DFT results

SrLa2SnC in P4/mmm; r²SCAN; optical absorption per unit volume of a small spherical particle in water between 400 and 700 nm: 14 μm²/μm³; optical absorption per unit volume of a small spherical particle in water between 700 and 1350 nm: 6.0 μm²/μm³
Y$_{3}$Pd$_{2}$Au$_{3}$ in P$\bar{6}$2m, hexagonal; r²SCAN; optical absorption per unit volume of a small spherical particle in water between 400 and 700 nm: 22 μm²/μm³; optical absorption per unit volume of a small spherical particle in water between 700 and 1350 nm: 6.8 μm²/μm³
ScMg$_{14}$Ag in P4/mmm, tetragonal; r²SCAN; optical absorption per unit volume of a small spherical particle in water between 400 and 700 nm: 8.5 μm²/μm³; optical absorption per unit volume of a small spherical particle in water between 700 and 1350 nm: 2.0 μm²/μm³
Pt3InB in R-3m; r²SCAN; optical absorption per unit volume of a small spherical particle in water between 400 and 700 nm: 15 μm²/μm³; optical absorption per unit volume of a small spherical particle in water between 700 and 1350 nm: 4.7 μm²/μm³
Y$_{4}$Bi$_{2}$AsSe in P2/m, monoclinic; r²SCAN+rVV10; optical absorption per unit volume of a small spherical particle in water between 400 and 700 nm: 11 μm²/μm³; optical absorption per unit volume of a small spherical particle in water between 700 and 1350 nm: 6.0 μm²/μm³
Rb$_{2}$K$_{3}$BaBr$_{6}$ in C2/m, monoclinic; r²SCAN+rVV10; optical absorption per unit volume of a small spherical particle in water between 400 and 700 nm: 2.6 μm²/μm³; optical absorption per unit volume of a small spherical particle in water between 700 and 1350 nm: 11 μm²/μm³
CaAuScSe$_{3}$ in P2$_{1}$/m, monoclinic; r²SCAN; optical absorption per unit volume of a small spherical particle in water between 400 and 700 nm: 6.7 μm²/μm³; optical absorption per unit volume of a small spherical particle in water between 700 and 1350 nm: 1.8 μm²/μm³
Y$_{2}$ZnGa in P4/mmm, tetragonal; r²SCAN; optical absorption per unit volume of a small spherical particle in water between 400 and 700 nm: 14 μm²/μm³; optical absorption per unit volume of a small spherical particle in water between 700 and 1350 nm: 3.5 μm²/μm³
Cu$_{2}$GaS$_{3}$ in Imm2, orthorhombic; r²SCAN; optical absorption per unit volume of a small spherical particle in water between 400 and 700 nm: 3.2 μm²/μm³; optical absorption per unit volume of a small spherical particle in water between 700 and 1350 nm: 25 μm²/μm³
Hf3Ru3SiP2 in P-62m; r²SCAN; optical absorption per unit volume of a small spherical particle in water between 400 and 700 nm: 9.9 μm²/μm³; optical absorption per unit volume of a small spherical particle in water between 700 and 1350 nm: 4.5 μm²/μm³
zirconium ditelluride in P6$_{3}$mc, hexagonal; r²SCAN+rVV10; optical absorption per unit volume of a small spherical particle in water between 400 and 700 nm: 17 μm²/μm³; optical absorption per unit volume of a small spherical particle in water between 700 and 1350 nm: 3.8 μm²/μm³
Y5Sn11 in Immm; r²SCAN; optical absorption per unit volume of a small spherical particle in water between 400 and 700 nm: 14 μm²/μm³; optical absorption per unit volume of a small spherical particle in water between 700 and 1350 nm: 3.9 μm²/μm³
Ca2Rh5B2Bi in P4/mbm; r²SCAN; optical absorption per unit volume of a small spherical particle in water between 400 and 700 nm: 17 μm²/μm³; optical absorption per unit volume of a small spherical particle in water between 700 and 1350 nm: 5.8 μm²/μm³
YAu2Cd in Fm-3m; r²SCAN; optical absorption per unit volume of a small spherical particle in water between 400 and 700 nm: 35 μm²/μm³; optical absorption per unit volume of a small spherical particle in water between 700 and 1350 nm: 2.4 μm²/μm³
Zr$_{5}$Rh$_{2}$Al$_{4}$ in Pbam, orthorhombic; r²SCAN; optical absorption per unit volume of a small spherical particle in water between 400 and 700 nm: 13 μm²/μm³; optical absorption per unit volume of a small spherical particle in water between 700 and 1350 nm: 4.1 μm²/μm³
TaNb$_{4}$In in C2/m, monoclinic; r²SCAN; optical absorption per unit volume of a small spherical particle in water between 400 and 700 nm: 13 μm²/μm³; optical absorption per unit volume of a small spherical particle in water between 700 and 1350 nm: 4.3 μm²/μm³
VCoNiPt in Pmmm, orthorhombic; r²SCAN; optical absorption per unit volume of a small spherical particle in water between 400 and 700 nm: 7.9 μm²/μm³; optical absorption per unit volume of a small spherical particle in water between 700 and 1350 nm: 2.5 μm²/μm³
BaAuAl in P4/nmm, tetragonal; r²SCAN; optical absorption per unit volume of a small spherical particle in water between 400 and 700 nm: 22 μm²/μm³; optical absorption per unit volume of a small spherical particle in water between 700 and 1350 nm: 5.6 μm²/μm³
Pt$_{3}$Ga$_{2}$Bi in Cmcm, orthorhombic; r²SCAN; optical absorption per unit volume of a small spherical particle in water between 400 and 700 nm: 17 μm²/μm³; optical absorption per unit volume of a small spherical particle in water between 700 and 1350 nm: 4.7 μm²/μm³
SrPtSbO$_{6}$ in P312, trigonal; r²SCAN; optical absorption per unit volume of a small spherical particle in water between 400 and 700 nm: 3.0 μm²/μm³; optical absorption per unit volume of a small spherical particle in water between 700 and 1350 nm: 4.5 μm²/μm³
SrRhIn2Al2 in Pmma, No. 51; r²SCAN; optical absorption per unit volume of a small spherical particle in water between 400 and 700 nm: 12 μm²/μm³; optical absorption per unit volume of a small spherical particle in water between 700 and 1350 nm: 4.7 μm²/μm³
Hf3TiN in Pm-3m; r²SCAN; optical absorption per unit volume of a small spherical particle in water between 400 and 700 nm: 16 μm²/μm³; optical absorption per unit volume of a small spherical particle in water between 700 and 1350 nm: 5.6 μm²/μm³
CaRhIn2 in Cmcm; r²SCAN; optical absorption per unit volume of a small spherical particle in water between 400 and 700 nm: 22 μm²/μm³; optical absorption per unit volume of a small spherical particle in water between 700 and 1350 nm: 5.6 μm²/μm³
TiNiZnIn in F$\bar{4}$3m, cubic; r²SCAN; optical absorption per unit volume of a small spherical particle in water between 400 and 700 nm: 11 μm²/μm³; optical absorption per unit volume of a small spherical particle in water between 700 and 1350 nm: 5.9 μm²/μm³